Calculated properties

When LuAgS₂ in I4₁/amd is calculated with optB88-vdW, the computed smallest valence-to-conduction band gap at the same k-point is 2.597 eV.